Calculated properties

compound; symmetry; system; theory; remark; result
RhSi (rhodium silicide); #62; freestanding [001]-oriented nanowire, 0.84 nm in diameter,, 26 atoms per repeat, as Rh13Si13; PBEsol on rescaled r²SCAN geometries; "not checked against measurements; partly reconstructed from the ideal cut"; "energy ΔE above the bulk crystalline phase (T = 0 K) 0.932 eV atom⁻¹; energy relative to bulk, normalised to the nominal surface area (T = 0 K) 2.32 J/m²"
Nb3Al; Pm-3n; free-standing 0.72 nm thick (100) film, 5 atomic layers, both faces Al/Nb-terminated; PBEsol on rescaled r²SCAN geometries; not checked against measurements; "excess energy with respect to bulk at 0 K with metallic aluminum as the reference for surplus atoms 0.630 eV atom⁻¹; excess energy normalised by nominal surface area (T = 0 K, extra atoms referred to aluminum metal) 2.08 J/m²"
HfSi2; Cmcm; free-standing 3.89 nm thick (010) film, 26 atomic layers, both faces Si-terminated and cut 2.10 Å above the next Hf layer; RPBE on rescaled r²SCAN geometries; not checked against measurements; "energy per atom relative to the bulk crystal at 0 K (excess atoms referenced to diamond-structure Si) 0.085 eV atom⁻¹; E_excess/A_nominal at 0 K (surplus atoms vs. diamond Si) 1.61 J/m²"
Ni2Al3; P-3m1; free-standing 1.8 nm thick (10-10) film, 16 atomic layers, both faces Al-terminated; DFT-r2SCAN; not checked against measurements; "excess energy with respect to bulk at 0 K with metallic aluminum as the reference for surplus atoms 0.149 eV atom⁻¹; excess energy normalised by nominal surface area (T = 0 K, extra atoms referred to aluminum metal) 1.59 J/m²"
IrAl3; #194; freestanding (0001) thin film (t = 0.39 nm), 3 atomic layers, both faces Al-terminated and cut 1.32 Å above the next Al/Ir layer; PBEsol on rescaled r²SCAN geometries; "not checked against measurements; run without spin, though it may be magnetic"; "energy ΔE above the bulk crystalline phase (T = 0 K) 0.884 eV atom⁻¹; energy relative to bulk, normalised to the nominal surface area (T = 0 K) 1.79 J/m²"
AlPt; #198; freestanding [100]-oriented nanowire, 2.1 nm in diameter,, 116 atoms per repeat, as Al58Pt58; DFT-r2SCAN; not checked against measurements; "energy ΔE above the bulk crystalline phase (T = 0 K) 0.312 eV atom⁻¹; energy relative to bulk, normalised to the nominal surface area (T = 0 K) 1.81 J/m²"
OsAl; Pm-3m; free-standing 1.82 nm thick (111) film, 21 atomic layers, both faces Al-terminated; RPBE on rescaled r²SCAN geometries; not checked against measurements; "excess energy with respect to bulk at 0 K with metallic aluminum as the reference for surplus atoms 0.178 eV atom⁻¹; excess energy normalised by nominal surface area (T = 0 K, extra atoms referred to aluminum metal) 1.88 J/m²"
HfN (hafnium nitride); #225; freestanding (100) thin film (t = 0.68 nm), 3 atomic layers; PBEsol on rescaled r²SCAN geometries; not checked against measurements; "energy ΔE above the bulk crystalline phase (T = 0 K) 0.357 eV atom⁻¹; energy relative to bulk, normalised to the nominal surface area (T = 0 K) 1.71 J/m²"
TiSi (titanium monosilicide); #62; freestanding (100) thin film (t = 2.93 nm), 36 atomic layers, both faces Ti-terminated and cut 0.86 Å above the next Si layer; DFT-r2SCAN; not checked against measurements; "energy ΔE above the bulk crystalline phase (T = 0 K) 0.156 eV atom⁻¹; energy relative to bulk, normalised to the nominal surface area (T = 0 K) 2.48 J/m²"
Ru2Si; #62; freestanding [010]-oriented nanowire, 0.61 nm in diameter,, 9 atoms per repeat, as Ru6Si3; RPBE on rescaled r²SCAN geometries; not checked against measurements; "energy ΔE above the bulk crystalline phase (T = 0 K) 1.263 eV atom⁻¹; energy relative to bulk, normalised to the nominal surface area (T = 0 K) 2.32 J/m²"
Ta2N (ditantalum nitride); #164; freestanding (0001) thin film (t = 1.96 nm), 12 atomic layers, both faces Ta-terminated and cut 1.26 Å above the next N layer; RPBE on rescaled r²SCAN geometries; not checked against measurements; "energy ΔE above the bulk crystalline phase (T = 0 K) 0.243 eV atom⁻¹; energy relative to bulk, normalised to the nominal surface area (T = 0 K) 2.80 J/m²"
AlSc; #221; freestanding (110) thin film (t = 1.43 nm), 6 atomic layers; RPBE on rescaled r²SCAN geometries; not checked against measurements; "energy ΔE above the bulk crystalline phase (T = 0 K) 0.196 eV atom⁻¹; energy relative to bulk, normalised to the nominal surface area (T = 0 K) 1.15 J/m²"
PtAl2 (platinum dialuminide); #225; freestanding [110]-oriented nanowire, 0.76 nm in diameter,, 11 atoms per repeat, as Al7Pt4; DFT-r2SCAN; "not checked against measurements; magnetic here, unlike the bulk, perhaps spuriously"; "excess energy with respect to bulk at 0 K with metallic platinum as the reference for surplus atoms 0.793 eV atom⁻¹; excess energy normalised by nominal surface area (T = 0 K, extra atoms referred to platinum metal) 1.41 J/m²"
Mo (molybdenum); #229; freestanding (110) thin film (t = 4.91 nm), 22 atomic layers; PBEsol on rescaled r²SCAN geometries; not checked against measurements; "energy ΔE above the bulk crystalline phase (T = 0 K) 0.124 eV atom⁻¹; energy relative to bulk, normalised to the nominal surface area (T = 0 K) 3.15 J/m²"